compound; space group; case; theory; remark; result
tetragonal La2NiAl4Ge2; I4/mmm; -; HSE06 hybrid DFT; -; mean density of states in a window of roughly ±0.2 eV centred on E_F 0.364 states/eV per atom
IrCo2; C2/m; (001) surface, 5.8 Å film; DFT (PBEsol); -; "mean density of states in a window of roughly ±0.2 eV centred on E_F 1.228 states/eV per atom; electron spin polarization in an energy window around E_F -25.21 %; largest on-site spin moment 1.825 Bohr magnetons"
orthorhombic Y2FeIrGa4; Amm2; (010) slab, t_film = 8.4 Å; r2SCAN meta-GGA; not the ground state; "mean density of states in a window of roughly ±0.2 eV centred on E_F 0.541 states/eV per atom; electron spin polarization in an energy window around E_F -11.12 %; largest on-site spin moment 2.979 Bohr magnetons"
tetragonal ThCuPO; P4/nmm; (100) slab, t_film = 5.8 Å; r²SCAN+D4; -; mean density of states in a window of roughly ±0.2 eV centred on E_F 0.213 states/eV per atom
Y4ScAg5; P4/mmm; -; HSE06 hybrid DFT; -; mean density of states in a window of roughly ±0.2 eV centred on E_F 0.519 states/eV per atom
Zr3NbC2N2; R-3m; (11-20) surface, 6.4 Å film; vdW-DF; -; mean density of states in a window of roughly ±0.2 eV centred on E_F 0.481 states/eV per atom
rhombohedral SrIrZnSn; R3m; (11-20) slab, t_film = 8.8 Å; r2SCAN meta-GGA; -; mean density of states in a window of roughly ±0.2 eV centred on E_F 0.355 states/eV per atom
tetragonal ZrPt2Si2; P4/nmm; (100) slab, t_film = 3.9 Å; r2SCAN meta-GGA; doubtful; mean density of states in a window of roughly ±0.2 eV centred on E_F 0.650 states/eV per atom